{"formula": "YScCu2", "sg": "P4/mmm", "xc": "HSE06", "Debye temperature ΘD from the average sound velocity [K]": 314.0}
{"formula": "LaSrMgIn", "sg": "F-43m", "xc": "PBEsol", "Debye temperature ΘD from the average sound velocity [K]": 219.5}